crystal; space group; case; functional; remark; result; measured
BeZnSi2As4; I-4; -; r2SCAN+SOC; -; computed bandgap 1.32 eV; -
Ta2O5; Cmmm; started as Cmmm; HSE; -; computed bandgap 3.68 eV; Ta2O5 (orthorhombic): band gap 4.1 eV
TiNb2RuN4; P-3m1; -; SevenNet-0 (machine-learned potential); -; formation energy from the elements -0.73 eV atom⁻¹; -
CsMg4PAs2; P4/mmm; -; r2SCAN+D3(BJ); without LO-TO splitting; highest optical phonon frequency at Γ 330 1/cm; -
Ti3Te4S2; P1; -; HSE06+D3(BJ); -; atomic volume 23.2 Å^3/atom; -
TiMo2Mn; F-43m; on the lattice of WMo2Mn; r²SCAN; -; "density of states within about 0.2 eV of the Fermi energy 0.756 states/eV per atom; mean carrier speed at the Fermi energy 3.924 10⁵ m/s"; -
YCd2PO6; R-3; -; SevenNet-l3i5+D3(BJ) (machine-learned potential); -; lowest optical phonon frequency at Γ (imaginary shown as negative) 70.90 1/cm; -
Ag3As11; Cm; -1% biaxial strain in the (001) plane; r²SCAN; -; lowest optical phonon frequency at Γ (imaginary shown as negative) 37.99 1/cm; -
LaNiAl4Ge2; R-3m; -; HSE12; -; computed bandgap 0.00 eV; -
VWSe2Te2; P3m1; -; GGA-PBEsol; -; net magnetization 0.14 μB/atom; -
wolframite-type NiMoO4; -; +2.4% uniaxial strain along [100], other dimensions held; HSE; not the ground state; net magnetization 0.33 μB/atom; -
Sr2LaNbO6; C2/m; -; r2SCAN+D3(BJ); -; computed lowest direct band-gap energy E_dir 3.911 eV; -
YSc3S8; P1; -; GGA-PBEsol; -; "longitudinal sound speed in the polycrystalline material 6.216 km/s; transverse acoustic velocity vT in polycrystalline form 3.251 km/s; Debye temperature from elastic constants 400.5 K"; -
MoWO5; Amm2; -; HSE; -; density of states within about 0.2 eV of the Fermi energy 0.246 states/eV per atom; -
Nb3Mo2Co; P4/mmm; -; DFT-LDA; -; density of states within about 0.4 eV of the Fermi energy 0.939 states/eV per atom; -
Y4O4IBr3; Cm; -; MACE-MPA-0+D3(BJ) (machine-learned potential); -; formation energy from the elements -3.14 eV atom⁻¹; -
InAl2As3; Imm2; -3.6% biaxial strain in the (001) plane; r²SCAN; -; "lowest optical phonon frequency at Γ (imaginary shown as negative) 65.69 1/cm; average lattice thermal conductivity at room temperature 25.77 W/m-K; directionally averaged lattice thermal conductivity at room temperature without isotope scattering 25.82 W/m-K"; -
MgSnN2; I-42d; -; DFT-LDA; doubtful: it includes the strain energy of another functional's geometry; formation energy from the elements -0.77 eV atom⁻¹; -
B2NP; P-4m2; -3% biaxial strain in the (110) plane; PET-OMat-S (machine-learned potential); -; lowest optical phonon frequency at Γ (imaginary shown as negative) 276.3 1/cm; -
BaBi2ZrO6; R-3; -; DD-RSH-CAM; -; computed bandgap 4.74 eV; -
Y2MnFe3Al4C2; Fmmm; -; PET-OMat-S (machine-learned potential); -; "isotropic shear modulus μ (Hill approximation) 105.3 GPa; E_VRH 254.7 GPa; highest zone-center phonon frequency of the computed cell 701.3 1/cm; enthalpy of mixing ΔH_mix from the P4/mmm end members YMn2Al2C and YFe2Al2C 0.177 meV atom⁻¹; isotropic Poisson ratio (VRH) 0.209; longitudinal sound speed in the polycrystalline material 7.346 km/s"; -
HfMnAu4; P4/mmm; at 8 GPa; MACE-MPA-0 (machine-learned potential); -; lowest optical phonon frequency at Γ (imaginary shown as negative) 65.73 1/cm; -
Mg3Cd2HgS6; C2/m; -; HLE17; -; electron effective mass m* 0.30 mₑ; -
MgSnTeO6; P312; -; GGA-PBEsol; -; computed bandgap 2.06 eV; -